First-principles data

Q: What does r2SCAN+D4 give for C5H5FBrN [P21/m, monoclinic]?
A: The formation energy from the elements is -0.3 eV per atom.

Q: What does r²SCAN give for Hf1 Mo1 Si1 [Pnma, orthorhombic]?
A: The formation energy from the elements is -0.7 eV per atom.